Simulation summary

tetragonal BaZn2InSn in I-4m2, same cell size and shape as BaAu2InSn | r²SCAN+SOC | density of states within about 0.2 eV of the Fermi level 0.371 states/eV per atom
cubic Co4FeRu3 in Im-3m | r²SCAN | density of states within about 0.2 eV of the Fermi level 0.643 states/eV per atom | spin polarisation near the Fermi level -59.04 % | largest spin moment on one atom 3.265 μB
tetragonal ZrV3P2 in I4mm | r²SCAN | density of states within about 0.2 eV of the Fermi level 0.746 states/eV per atom
rhombohedral ordered CdSe0.2Te0.8 in R-3m | optB86b-vdW | density of states within about 0.2 eV of the Fermi level 0.400 states/eV per atom